| Compound | Symmetry | Case | Method | K0 [GPa] |
|---|---|---|---|---|
| RuAsS | P2_1 | - | PET-OMat-S (machine-learned potential) | 144 |
| HfRh | P4/mmm | on the lattice of TiRh | DFT-HSE06 | 356 |
| ZrCo2SiGe | I4mm | - | PET-OMat-S (machine-learned potential) | 165 |
| Ti2Co4ZnAl | P4/mmm | - | MACE-MPA-0 (machine-learned potential) | 178 |